## orthorhombic Li1 Pd1 Sc2 (space group Immm, no. 71)
GGA-PBEsol results
density of electronic states g(E) within roughly 0.4 eV on either side of the Fermi level: 0.877 states/eV per atom
ω_max(Γ) of the simulation cell: 377.6 1/cm

## WC-type MoN (space group P-6m2)
HSE12s results
density of electronic states g(E) within roughly 0.4 eV on either side of the Fermi level: 0.450 states/eV per atom

## monoclinic C3 Ge4 Sn3 (space group Cm, no. 8)
r²SCAN results
remark: doubtful: the k-mesh, or the interpolation on it, may be too coarse
density of electronic states g(E) within roughly 0.4 eV on either side of the Fermi level: 0.214 states/eV per atom

## Sc2Au2CuAg (space group I4/mmm)
LDA (VWN) results
density of electronic states g(E) within roughly 0.4 eV on either side of the Fermi level: 0.382 states/eV per atom

## TiNi2 (space group Fd-3m)
HSE results
density of electronic states g(E) within roughly 0.4 eV on either side of the Fermi level: 0.776 states/eV per atom

## orthorhombic Cu2 Hf1 Mn2 Zn1 (space group Imm2, no. 44)
GGA-PBEsol results
density of electronic states g(E) within roughly 0.4 eV on either side of the Fermi level: 0.845 states/eV per atom
Hill-averaged shear modulus G_H: 78.75 GPa
polycrystalline Young's modulus (Hill): 205.7 GPa
ω_max(Γ) of the simulation cell: 359.8 1/cm
Poisson's ratio (Voigt–Reuss–Hill average): 0.306
v_L (polycrystal): 5.250 km s⁻¹

## trigonal Ga6 N1 Sb5 (space group P31m, no. 157)
HSE results
density of electronic states g(E) within roughly 0.4 eV on either side of the Fermi level: 0.041 states/eV per atom

## Sc6Si2Te3Se (space group C2)
r2SCAN+SOC results
density of electronic states g(E) within roughly 0.4 eV on either side of the Fermi level: 0.393 states/eV per atom
Sc₃SiSe₂–Sc₃SiTe₂ mixing energy (Immm endmembers as reference): 12.44 meV/atom